When an O vacancy with added N near the interface of SiO2 on Si3N4 (z = 0.2 Å into amorphous Si₃N₄, with z = 0 at interface 1) is calculated with HSE06 (remark: one site in one model; this method missed its lab check), the ε(0/-1) − E_VBM, a-Si₃N₄ is 1.32 eV.